La3RhIn3Sn2 (P-62m) by HSE06 → DOS near EF (about ±0.2 eV) 0.299 states/eV per atom
Mg6MnGa2, (10-10) slab, around 14 Å in thickness, indices relative to the ordered structure's axes, outermost Ga exchanged for In by HSE12s → DOS near EF (about ±0.2 eV) 0.384 states/eV per atom, spin polarisation in the vicinity of the Fermi level 1.44 %, largest atomic spin magnetic moment 4.526 μB
monoclinic Ti5MnIr6(0 0 1) surface (P2/m, No. 10), 13.2 Å slab by PBEsol (remark: not the ground state) → DOS near EF (about ±0.2 eV) 0.679 states/eV per atom, spin polarisation in the vicinity of the Fermi level -16.22 %, largest atomic spin magnetic moment 3.145 μB
tetragonal RuRh2(0 0 1) surface (I4/mmm, No. 139), 5.7 Å slab by LDA → DOS near EF (about ±0.2 eV) 1.327 states/eV per atom